{"compound": "Al3GaSi2O10", "space_group": "Pnn2", "method": "r2SCAN", "cell volume per atom [Å^3/atom]": 10.9}
{"compound": "2H-stannic sulfide", "method": "rVV10", "cell volume per atom [Å^3/atom]": 23.6}
{"compound": "LiYCl4", "space_group": "C2/m", "system": "+2% uniaxial strain along [010]", "method": "rVV10", "cell volume per atom [Å^3/atom]": 25.0}
{"compound": "Ti3RuAl2", "space_group": "P4/mmm", "method": "mBEEF", "cell volume per atom [Å^3/atom]": 15.2}
{"compound": "Ti2ZnAl", "space_group": "I4/mmm", "method": "LDA", "cell volume per atom [Å^3/atom]": 14.7}
{"compound": "Ag3CuIn2", "space_group": "Pm", "method": "r2SCAN+SOC", "cell volume per atom [Å^3/atom]": 17.9}
{"compound": "Mg2ZrO4", "space_group": "Imma", "method": "vdW-DF", "cell volume per atom [Å^3/atom]": 12.6}
{"compound": "In4SiGe3O14", "space_group": "P1", "method": "r2SCAN+D3(BJ)", "remark": "doubtful: the cell isn't fully relaxed", "cell volume per atom [Å^3/atom]": 12.5}